{"formula": "O dangling bond (backed by one Si) with added H near the interface of SiO2 on Si(001) (model 4)", "case": "within non-crystalline SiO2, 7.4 Å from interface no. 1", "xc": "DFT-r2SCAN", "remark": "one site in one model; a lower structure may be missing; the same calculation in HSE06 missed its lab check", "binding energy (positive if bound) relative to interstitial H 4.5 Å into the amorphous SiO2 (Fermi level at the VBM of Si) [eV]": 3.63, "binding energy (positive if bound) relative to interstitial H 4.5 Å into the amorphous SiO2 (Fermi level at mid-gap of Si) [eV]": 3.63, "binding energy (positive if bound) relative to interstitial H 4.5 Å into the amorphous SiO2 (Fermi level at the CBM of Si) [eV]": 3.63}